DFT results

## gallium selenide (GaSe) (No. 164)
vdW-DF-cx results
calculated density: 5.04 g/cc
formation energy ΔE_cp relative to the most competing phases: 5 meV per atom
experiment: GaSe (hexagonal): density 5.03 g/cm³ (300 K)

## beryllium silicon nitride (BeSiN2) (No. 92), (100)-oriented surface
r2SCAN results
surface formation energy: 1.9 J m⁻²

## Cs7Mo3O13 (P-1)
r2SCAN+U results
remark: the magnetic order is undecided
net magnetization: 0.0 μB/atom

## La3Zn3As3N2 (No. 11)
r2SCAN+rVV10 results
ΔE_f: -1.1 eV/atom

## Ru3Ge (P4/mmm), (001) surface
r2SCAN results
WF: 4.6 eV

## AgIn(CO3)2 (No. 148), (0001)-oriented surface, same orientation, cut at a different position
r2SCAN+rVV10 results
remark: may be polar
surface formation energy: 1.0 J m⁻²

## Mn5Ge3 (I4/mcm)
r2SCAN results
mean atomic volume: 15 A^3/atom

## K4Ba(CN2)2S (I4/mmm), (001) surface
r2SCAN results
remark: may be polar
surface formation energy: 0.7 J m⁻²

## PrAu2Al2 (No. 129)
r2SCAN results
calculated density: 9.60 g/cc
formation energy ΔE_cp relative to the most competing phases: -52 meV per atom
DOS(E_F): 0.47 per eV per atom

## Mg4Ti3O10 (No. 1)
HSE06 results
theoretical minimum vertical gap between the valence and conduction bands: 5.02 eV
calculated density: 3.58 g/cc
formation energy ΔE_cp relative to the most competing phases: 26 meV per atom

## Mg3HgSe3S (No. 160)
G₀W₀@r2SCAN (with r2SCAN's spin-orbit coupling added) results
theoretical direct QP gap (G₀W₀+SOC): 2.93 eV
smallest vertical gap minus band gap by single-shot GW including spin-orbit effects: 0.00 eV

## γ-dicalcium silicate
PBE0 results
theoretical minimum vertical gap between the valence and conduction bands: 6.81 eV
calculated density: 2.97 g/cc
formation energy ΔE_cp relative to the most competing phases: -35 meV per atom
experiment: density 2.969 g/cm³ (olivine, from X-ray cell)

## GaCrS3 (No. 159), (10-12)-oriented surface
r2SCAN+rVV10 results
remark: perhaps lowered by a distortion
surface formation energy: 0.8 J m⁻²

## tetragonal SrSnO3 (I4/mcm)
r2SCANh results
ΔE_f: -2.5 eV/atom

## Ta2Ga3Ge (No. 38)
r2SCAN results
net magnetization: 0.0 μB/atom

## Ag2BiBr2F3 (No. 12)
HSE06 results
ΔE_f: -1.4 eV/atom